With r²SCAN, we obtain for an In atom (bonded to 5 O; 3.16 Å from the defect) at an O vacancy holding two H (charge +2; as one H on metal and a hydroxyl; the missing O was bonded to 4 In; nearest metals In at 2.1 Å, In at 2.1 Å, In at 2.4 Å, In at 2.6 Å and In at 3.5 Å) in amorphous In2O3 (remark: not checked against measurements; a learned potential made the glass; without the cell's charged background, about 0.2 eV higher per unit of positive charge; with the core hole its sign may differ) an initial-state In 1s core-level binding energy shift relative to the In average in the defect-free film of 0.49 eV and an initial-state chemical shift of the In 1s XPS binding energy from the same atom's defect-free value of 0.13 eV. With HSE06 on r²SCAN geometries, we obtain for a Zn atom (bonded to 4 O; 2.62 Å from the defect) at interstitial H (charge +1; as a hydroxyl; nearest metals Ga at 2.4 Å, Zn at 2.6 Å, Zn at 2.6 Å, Ga at 2.8 Å and Zn at 3.1 Å) in amorphous indium gallium zinc oxide with an atomic ratio of In:Ga:Zn = 1:3:6 (remark: such values missed their lab check; a learned potential made the glass) a ⁶⁷Zn quadrupolar coupling constant C_Q of 16.7 MHz. Calculations on the reaction Sc(C2H5)* + F* + C2H6(g) → Sc(C2H5)2* + HF(g) at a top Sc atom (originally bonded to 5 F) on fivefold site of ScF3(100) (1.62 nm² cell) with RPBE//r²SCAN+rVV10 (remark: not checked against measurements; includes a rearrangement of the surface) yield a reaction energy for uptake of the ligand of 3.30 eV. With r²SCAN+rVV10//rev-vdW-DF2, we obtain for CH3CH(CH3)OH adsorbed on Rh(111) precovered with 1.3 hfac per nm² (1.57 nm² cell, hfac: hexafluoroacetylacetonate) (remark: the same calculation in rev-vdW-DF2 missed its lab check on clean surfaces; the slab's lower magnetic state isn't used) an adsorption energy E_ads (negative = bound) of -1.57 eV. Calculations on the dissociation of SiH3F* into SiH3* and F* on the Si-terminated HfSi(210) surface (lattice parameters b < c < a) with r²SCAN+rVV10//rev-vdW-DF2 (remark: the same calculation in rev-vdW-DF2 missed its lab check) yield an activation barrier relative to the adsorbed reactant of 0.63 eV and an E_a,app (from the gas-phase reactant) of -0.91 eV. Calculations on the gas-phase reaction Si(CH3)3(N(CH3)2) + HBr → SiBr(CH3)2(N(CH3)2) + CH4 with transition-state theory with Eckart tunneling on r²SCAN-D4//ωB97X-D3(BJ) (remark: the same calculation in ωB97M-V missed its lab check on rates) yield a log10 of the high-pressure-limit rate constant (cm³ molecule⁻¹ s⁻¹) at 100 °C of -27.6, a log10 of the high-pressure-limit rate constant (cm³ molecule⁻¹ s⁻¹) at 200 °C of -24.8, a log10 of the high-pressure-limit rate constant (cm³ molecule⁻¹ s⁻¹) at 300 °C of -22.9 and a log10 of the high-pressure-limit rate constant (cm³ molecule⁻¹ s⁻¹) at 400 °C of -21.5. Calculations on a neutral Zr vacancy in ZrSi2 (Cmcm) (rich limits set by the pure elements or spontaneous vacancies, ignoring other compounds) with RPBE on r²SCAN geometries (remark: not checked against measurements) yield a defect formation energy (Zr-rich) of 3.05 eV and a defect formation energy (Si-rich) of 1.39 eV. With LAK with a full core hole on r²SCAN geometries, we obtain for an O atom (of a hydroxyl; neighbours Ga at 1.85 Å (which has 4 O), Zn at 2.12 Å (4 O); H at 0.982 Å; 0.98 Å from the defect) at interstitial H (charge +1; as a hydroxyl; nearest metals Ga at 2.3 Å, Zn at 2.4 Å, Zn at 2.8 Å, Ga at 3.0 Å and Ga at 3.3 Å) in amorphous gallium-zinc oxide (5:1 Ga:Zn) (remark: such values missed their lab check; a learned potential made the glass) a shift in the O K-edge absorption threshold with respect to the same atom without the defect of 1.91 eV and an O K-edge XANES centroid shift (same atom, with defect minus without) of 0.54 eV.